Calculated properties

crystal	symmetry	functional	ε$_{inf}$	ε$_{0}$ − ε$_{∞}$	refractive index	birefringence	sub-bandgap reflectance	electronic polarisability [Å³ per formula unit]
MgZnTe$_{2}$	Pmc2$_{1}$	r²SCAN and r²SCAN+rVV10	6.17	2.47	2.48	0.038	0.181	18.6